Computed values

According to PBEsol, a freestanding sheet of tungsten telluride (WTe2) (bilayer, parallel stacking, Te over Te) has an electron affinity of 3.65 eV. At the LDA level, a freestanding sheet of VPO3 (bilayer, parallel stacking, O above subsurface O) (remark: doubtful: the cells may be in different spin or electronic states, so their differences needn't come from the stated change) shows a calculated energy gap of 0.48 eV. At the PBEsol level, Mg3SbAs [P2/m] (superlattice with 1/1 periodicity) shows a formation energy from the elements of -0.47 eV atom⁻¹. According to PET-OMat-S (machine-learned potential), Ru4CuNi [P-3m1] (2 + 2 superlattice) has a volume per atom of 13.2 Å3/atom. According to PBEsol, ScYInGaN4 [R-3m] (2 + 2 superlattice) has a crystallographic density Dx of 6.563 g/cc, an avg. NN distance rNN of 2.251 Å, an a of 3.243 Å, a c lattice constant of 62.41 Å, an In–neighbour distance averaged over the 6 closest atoms of 2.322 Å and an Y–neighbour distance averaged over the 6 closest atoms of 2.350 Å. At the LDA level, a freestanding sheet of WSeTe (parallel bilayer, Te-on-Se stacking) (remark: doubtful) shows an electron affinity of 4.74 eV. According to HSE06@PBE, a sheet of Sb2SeTe2 (two layers, turned 180°, Te over Sb) (remark: doubtful) has an ionization potential (IP) of 5.32 eV. At the EAM (force field) level, Fe4Co2AgAu [Pmmm] (1 + 1 superlattice) (remark: doubtful: it relaxed to a cell whose proportions differ from the given one's by over 8%) shows an arithmetic mean of the Voigt and Reuss shear moduli of 41.05 GPa and a Young's modulus (Voigt–Reuss–Hill average) of 111.9 GPa.